{"compound": "TaNbCN", "space_group": "P3m1, #156", "method": "DFT (PBE)", "E_form [eV atom⁻¹]": -0.35}
{"compound": "SnGeTe4", "space_group": "P-3m1, #164", "method": "rev-vdW-DF2", "E_form [eV atom⁻¹]": -0.05}
{"compound": "HfTa3Si4", "space_group": "Pmma, #51", "method": "DFT (PBE)", "remark": "doubtful: it includes the strain energy of another functional's geometry", "E_form [eV atom⁻¹]": -0.27}
{"compound": "SbTe3", "space_group": "R3m, #160", "method": "DFT (PBEsol)", "E_form [eV atom⁻¹]": 0.05}